Computed values

r2SCAN+rVV10 gives HBr on the fluorinated anatase TiO2(001) surface (terminal F, 4.7 per nm²) (molecular adsorbate, areal density 0.78 nm⁻²) (remark: the real surface's reconstruction is left out) an E_def,surf of 0.70 eV, an adsorbate deformation energy of 0.06 eV, an adsorbate-surface interaction energy E_int at the adsorbed geometry of -1.22 eV, a non-local dispersion part of the adsorption energy of -0.22 eV, a ΔZPE_ads of 0.05 eV and a maximum harmonic frequency of the adsorbate of 1808 1/cm. LAK on r2SCAN geometries gives an O atom (bonded to 4 In at 2.12 to 2.24 Å) in amorphous In2O3 (defect-free, quenched sample 7) (remark: such values missed their lab check; a learned potential made the glass) a nuclear quadrupole coupling constant C_Q of ¹⁷O of -1.47 MHz. r2SCAN+rVV10 + harmonic transition-state theory on rescaled r2SCAN geometries and vibrations predicts that boron diffusing interstitially in Ta4N5 (space group I4/m) (B2H6/H2 atmosphere with 1 bar of each gas, along the fastest direction [001], extrapolated from the dilute regime assuming no compound forms) (remark: not checked against measurements; one hop wasn't confirmed by a DFT saddle, so a barrier may be higher; a lower path may have been missed) has a log₁₀ of the permeability Φ (atoms m⁻¹ s⁻¹) at 100 °C of -41.0, a log₁₀ of the permeability Φ (atoms m⁻¹ s⁻¹) at 400 °C of -10.3 and a log₁₀ of the permeability Φ (atoms m⁻¹ s⁻¹) at 800 °C of 4.0. RPBE on r2SCAN geometries gives Au solute in molybdenum hemicarbide (space group Pbcn) (chemical-potential range limited by precipitation of the pure elements or by vacancies forming spontaneously, without other compounds as competing phases) (remark: not checked against measurements) an activation energy for interstitial diffusion at equilibrium under Mo-rich conditions, referenced to the most stable site of 4.58 eV and an activation energy for interstitial diffusion at equilibrium under C-rich conditions, referenced to the most stable site of 4.86 eV. r²SCAN gives Cs_i in amorphous Si2N2O (midgap Fermi level) (remark: not checked against measurements; a learned potential made the glass; the guest binds to a flaw of the glass in some cells) a thermodynamically stable charge state of 1 e. r2SCAN+rVV10 predicts that the band of the O-H stretch of weakly hydrogen-bonded OH bonded to Si (3 modes per cell) at the reacting site before the step Mg-O-H* + HfCl4 → Mg-O-HfCl3* + HCl (earlier: MgCp2 binds at O-H and loses Cp as CpH, then H2O replaces the grafted group's Cp with OH, releasing CpH) on alpha-cristobalite SiO2 (101) surface carrying 4.9 × 10¹⁴ single silanols/cm² (1.6 nm² supercell) (remark: other bonds also changed, which the equation doesn't show) has an average length of the stretching bonds of 0.970 angstrom, a Cartesian interatomic force constant along the bond of 46.4 eV/Å² and a hydrogen-to-oxygen distance in the hydrogen bond of 2.34 angstrom. rev-vdW-DF2 gives the reaction Ru(dmbd)(CO)3* → Ru(dmbd)(CO)2* + CO* on Al-terminated RuAl(100) precovered with 22.3 Ru per nm² (1.61 nm² cell, dmbd: 2,3-dimethylbutadiene) (remark: this method missed its lab check on clean surfaces' barriers; the search may have missed a lower arrangement of the layer) an E_TS − E(gas-phase reactant) of -5.24 eV. GGA-PBEsol gives the band of the O-H stretch of OH bonded to Hf and Mo (one mode per cell) at the reacting site after the step O-MoF5* + H2O → O-MoF4(OH)* + HF (earlier: MoF6 binds at O-H and loses F as HF) on hydroxylated m-HfO2(-111) (2.3 terminal OH and 2.3 μ-OH per nm²) (1.3 nm² supercell) (remark: not checked against measurements; other bonds also changed, which the equation doesn't show; the product may have lower forms) an IR intensity per cell with the field normal to the surface of 27 km/mol.